Computed values

monoclinic BaGeP2 (C2/c, monoclinic)
functional: r2SCAN+rVV10
elastic constant (C11): 82.1 GPa
elastic constant (C12): 37.1 GPa
elastic constant (C13): 39.3 GPa
elastic constant (C22): 81.5 GPa
elastic constant (C23): 39.2 GPa
elastic constant (C33): 106 GPa

Ba2ScGaO5 (Imma)
functional: DFT-r2SCAN
electron mass (along b): 0.37 m_e
electron mass (along c): 0.79 m_e
electron mass (along a): 0.92 m_e

tetragonal K2PbNb2O7 (I4/mmm, tetragonal)
functional: DFT-r2SCAN
energy above hull: 30 meV/atom
cohesive energy: 5.60 eV/atom
density: 5.56 g/cm³
formation energy with spin-orbit coupling: -2.464 eV/atom

orthorhombic Ho2Au (Pnma, orthorhombic)
functional: DFT-r2SCAN
interband ε2 (0.5 eV): 44
interband ε2 (0.75 eV): 27
interband ε2 (1 eV): 24
interband ε2 (1.25 eV): 24
interband ε2 (1.5 eV): 22
interband ε2 (2 eV): 19

monoclinic Na3NpZr2N6 (C2/m, monoclinic)
functional: DFT-r2SCAN
volume: 13 Å³ per atom

tetragonal Cd2SnSiAs4 (I-4, tetragonal)
functional: r2SCAN+rVV10
hole mass (in the ab plane): 0.49 m_e
hole mass (along c): 0.38 m_e

RbAg3GeS4 (P21/m)
functional: r2SCAN+rVV10
field gradient Vzz (Rb): 1.96 ×10²¹ V/m²
field gradient's asymmetry (Rb): 0.01
quadrupole coupling size (Rb): 6.33 MHz
highest NQR line (Rb): 3.16 MHz
field gradient Vzz (Ge): -4.14 ×10²¹ V/m²
field gradient's asymmetry (Ge): 0.92

rhombohedral YBiFe2O6 (R3, rhombohedral)
functional: DFT-r2SCAN
Curie temperature: 662 K
mean field temperature: 906 K
Curie Weiss temperature: -856 K
magnon bandwidth: 103 meV